Calculated properties

compound & symmetry & method & configurational energy relative to the ordered P4/mmm structure containing 33% unlike pairs [meV per atom] \\
\hline
BaSrHf2O6 & #225 & SevenNet-l3i5 (machine-learned potential) & 4.445 \\